tetragonal CdMnGeCl6 (space group P42nm) by r²SCAN+U+rVV10 => total magnetic moment per atom 0.00 μB per atom
orthorhombic calcium phosphide (Ca3P) (space group Pnma) by r²SCAN+rVV10 => total magnetic moment per atom 0.25 μB per atom
Cs2CdU3O12 (space group R-3m) by r2SCAN meta-GGA => total magnetic moment per atom 0.10 μB per atom
orthorhombic cerium gold phosphide (Ce2AuP3) (space group Pnma) by r2SCAN meta-GGA => total magnetic moment per atom 0.32 μB per atom